Calculated properties

compound	space group	method	remark	result
LiPbF3	R3c	r2SCAN	-	E_hull 10 meV atom⁻¹; atomisation energy per atom 4.20 eV/atom; crystal density 7.34 g/cm^3; formation energy with SOC -2.718 eV/atom
PdAu3In	Cmcm	r2SCAN	metallic, and in good metals electrons carry most of the heat	bulk-to-shear modulus ratio 4.75; P-wave velocity VP 3.43 km s⁻¹; shear sound velocity 1.39 km s⁻¹; mean sound velocity vm 1.58 km s⁻¹; θ_Debye 181 K; minimum lattice thermal conductivity κ_min 0.51 W/(m·K)